Calculations on (Li, Hf) co-doped layered hexagonal GaN with 4.17% Li and 8.33% Hf on the cation sites, layers held flat (unstressed, disorder represented by a single Ga42Hf4Li2N48 quasirandom cell) with DFT (LDA) (remark: not checked against measurements) yield an energy relative to the wurtzite phase of 359.1 meV per formula unit.
With HSE06 on r2SCAN+rVV10 geometries, we obtain for AlN constrained to the flat-layered hexagonal structure with Y (25% of total cations) progressively filling consecutive cation layers stacked along [0001] (no applied stress or strain, modeled with an Al36Y12N48 cell) (remark: not checked against measurements) an energy relative to the wurtzite phase of 293.9 meV per formula unit.
Calculations on (Mg, W) co-doped layered hexagonal GaN with 12.5% Mg and 4.17% W on the cation sites, layers held flat (unstressed, disorder represented by a single Ga40Mg6W2N48 quasirandom cell) with r2SCAN+rVV10 (remark: not checked against measurements) yield an energy relative to the wurtzite phase of 333.7 meV per formula unit.
Calculations on (Ca, Ge)-codoped GaN in the rocksalt structure (25% and 25% of cation sites, respectively) (unstressed, disorder represented by a single Ga24Ca12Ge12N48 quasirandom cell) with DFT (PBEsol) (remark: the same calculation in r2SCAN+rVV10 missed its lab check) yield an energy relative to the wurtzite phase of 392.3 meV per formula unit.
With DFT (PBEsol), we obtain for layered hexagonal (held flat) AlN with Be on 16.7% of the cation sites and Sn on 16.7% of the cation sites (stress-free, one quasi-random Al32Be8Sn8N48 cell) (remark: not checked against measurements) an energy relative to the wurtzite phase of 265.3 meV per formula unit.
Calculations on beryllium and titanium co-doped zinc blende AlN, 12.5 at.% Be and 12.5 at.% Ti on the cation sublattice (unstressed, disorder represented by a single Al36Be6Ti6N48 quasirandom cell) with DFT (r2SCAN) (remark: not checked against measurements) yield an energy relative to the wurtzite phase of 30.7 meV per formula unit.
With DFT (LDA), we obtain for (Ga, Lu) co-doped layered hexagonal AlN with 8.33% Ga and 8.33% Lu on the cation sites, layers held flat (unstressed, disorder represented by a single Al40Ga4Lu4N48 quasirandom cell) (remark: not checked against measurements) an energy relative to the wurtzite phase of 197.0 meV per formula unit.
With DFT (r2SCAN), we obtain for Al0.67Sc0.33N:Si,C (layered hexagonal, planarity enforced, Si = 2.08% of cations, C = 2.08% of anions) (unstressed, disorder represented by a single Al31Sc16SiCN47 quasirandom cell) (remark: not checked against measurements) an energy relative to the wurtzite phase of 101.4 meV per formula unit.
With HSE06 on r2SCAN+rVV10 geometries, we obtain for rock salt GaN with P on 2.08% of the anion sites (stress-free, Ga48PN47 cell) (remark: the same calculation in r2SCAN+rVV10 missed its lab check) an energy relative to the wurtzite phase of 978.5 meV per formula unit.
With HSE06 on r2SCAN+rVV10 geometries, we obtain for (Li, B)-codoped ZnO in the rocksalt structure (4.17% and 4.17% of cation sites, respectively) (unstressed, disorder represented by a single Zn44Li2B2O48 quasirandom cell) (remark: the same calculation in r2SCAN+rVV10 missed its lab check) an energy relative to the wurtzite phase of 252.3 meV per formula unit.
With DFT (LDA), we obtain for rs-AlN doped with 8.33 cation% Si and 8.33 anion% C (unstressed, disorder represented by a single Al44Si4C4N44 quasirandom cell) (remark: the same calculation in r2SCAN+rVV10 missed its lab check) an energy relative to the wurtzite phase of 281.8 meV per formula unit.
Calculations on (Zn, Zr)-codoped Al0.75Sc0.25N in the rocksalt structure (2.08% and 2.08% of cation sites, respectively) (unstressed, disorder represented by a single Al34Sc12ZrZnN48 quasirandom cell) with DFT (r2SCAN) (remark: the same calculation in r2SCAN+rVV10 missed its lab check) yield an energy relative to the wurtzite phase of 210.6 meV per formula unit.
With r2SCAN+rVV10, we obtain for (Zn, Hf) co-doped layered hexagonal Al0.67Sc0.33N with 8.33% Zn and 8.33% Hf on the cation sites, layers held flat (unstressed, disorder represented by a single Al24Sc16Hf4Zn4N48 quasirandom cell) (remark: not checked against measurements) an energy relative to the wurtzite phase of 45.7 meV per formula unit.
With DFT (r2SCAN), we obtain for layered hexagonal (held flat) GaN with Cr on 8.33% of the cation sites (stress-free, one quasi-random Ga44Cr4N48 cell) (remark: not checked against measurements) an energy relative to the wurtzite phase of 411.8 meV per formula unit.
With r2SCAN+rVV10, we obtain for boron and lutetium co-doped zinc blende AlN, 16.7 at.% B and 16.7 at.% Lu on the cation sublattice (unstressed, disorder represented by a single Al32B8Lu8N48 quasirandom cell) (remark: not checked against measurements) an energy relative to the wurtzite phase of 58.4 meV per formula unit.
Calculations on (Be, Zr) co-doped layered hexagonal AlN with 8.33% Be and 8.33% Zr on the cation sites, layers held flat (unstressed, disorder represented by a single Al40Be4Zr4N48 quasirandom cell) with DFT (LDA) (remark: not checked against measurements) yield an energy relative to the wurtzite phase of 143.2 meV per formula unit.